PET-OMat-S (machine-learned potential) predicts that BaFeRhP2 (No. 119) (under uniaxial strain of -0.5% in the [001] direction) (remark: without LO-TO splitting) has a highest phonon wavenumber at q = 0 (without LO–TO splitting) of 384 cm^-1.

MACE-MPA-0 (machine-learned potential) gives K2AcScSe4 (No. 10) a softest optical mode frequency at q = 0 (negative if unstable) of 57.59 cm^-1.

B1WC gives cubic antiperovskite Ca3SnO (+1.5% biaxial (111) strain at constant perpendicular cell length) a calculated energy gap of 0.62 eV.

TPSSh gives SrHfO3 (No. 148) (biaxial ε_∥ = +2%, (0001) plane) a calculated energy gap of 5.47 eV. In experiments on unstrained SrHfO3 (cubic perovskite, Pm-3m), the band gap is 6.1 eV.

HSE06+D3(BJ) gives ReMoSSe3 (No. 156) (remark: without LO-TO splitting) a highest phonon wavenumber at q = 0 (without LO–TO splitting) of 461 cm^-1.

PET-OMat-S (machine-learned potential) predicts that HgZn4Te5 (No. 119) (strained +1.2% in shear between [100] and [001]) (remark: without LO-TO splitting) has a highest phonon wavenumber at q = 0 (without LO–TO splitting) of 185 cm^-1.

PET-OMat-S (machine-learned potential) gives Sc2AsSe (No. 194) a formation energy of -1.54 eV per atom.

DFT (LDA) predicts that Be2Zn4S2TeSe3 (No. 5) (remark: doubtful: it includes the strain energy of another functional's geometry) has a formation energy of -0.69 eV per atom.

r²SCAN+rVV10 gives Si5C2Ge3 (Cm) a formation energy of 0.15 eV per atom.

DFT-HSE06 gives La4NiAl3 (No. 25) (with the lattice vectors of La4NiGa3) a calculated energy gap of 0.00 eV.

DFT-r2SCAN predicts that TaWRu3 (No. 63) has an average volume per atom of 15.3 A^3/atom.

DFT-PBEsol predicts that In2Ga5Sb7 (No. 160) has a polycrystalline shear modulus in the Voigt-Reuss-Hill approximation of 25.88 GPa, a Young's modulus E in the Hill approximation of 65.81 GPa, a C11 of 84.98 GPa, a C12 of 30.82 GPa, a C13 of 26.69 GPa and a C33 of 94.21 GPa.

DFT-HSE06 predicts that B1 PbSe (uniaxial [111] strain of -3.6%, laterally clamped) (remark: without LO-TO splitting) has a highest phonon wavenumber at q = 0 (without LO–TO splitting) of 60 cm^-1. Measurements on unstrained PbSe (rock-salt, Fm-3m) find a zone-centre TO phonon of 44.4 cm⁻¹.

rSCAN gives YW2Si2C (No. 123) an average volume per atom of 15.5 A^3/atom.

DFT-HSE06 predicts that Li3LaP2 (No. 164) has a calculated energy gap of 1.01 eV.

PET-MAD-S 1.6 (machine-learned potential) gives CdZn3S4 (Amm2) (+0.8% biaxial strain in the (001) plane) a strain energy per atom of 0.623 meV/atom and a mean in-plane normal stress in the tension-positive convention of 0.591 GPa.

DFT-PBEsol predicts that WReS3Te (No. 156) (remark: doubtful: it includes the strain energy of another functional's geometry) has a formation energy of -0.52 eV per atom.

DFT-HSE06 predicts that Ag2LiSbTe4 (No. 121) has an average volume per atom of 33.5 A^3/atom.

DSH predicts that LiCuGa2Se4 (I-42m) (+1% uniaxial strain along [100]) has a calculated energy gap of 2.11 eV.

DFT (LDA) gives Na2HgCl4 (Cmmm) an electron band mass of 0.43 m_e.

DFT (LDA) gives La2AlIn3Te6 (No. 8) a formation energy of -0.72 eV per atom.

DFT-r2SCAN gives ZrNbRe2 (No. 123) a lattice parameter along the a axis of 3.233 Å, a c-axis length of 6.512 Å, a crystal density of 13.58 g/cm³, an average nearest-neighbor distance of 2.786 Å, a shortest Zr–neighbor distance in the first coordination shell of 2.849 Å and a longest Zr bond length in the first coordination shell of 2.849 Å.

rVV10 gives NbOClBr2 (No. 5) (under uniaxial strain of -1.6% in the [100] direction) a strain energy per atom of 0.556 meV/atom and a longitudinal stress in uniaxial tension (+) or compression (−) of -0.456 GPa.

DFT-r2SCAN gives InAl3SbAs3 (Pm) a softest optical mode frequency at q = 0 (negative if unstable) of 51.36 cm^-1.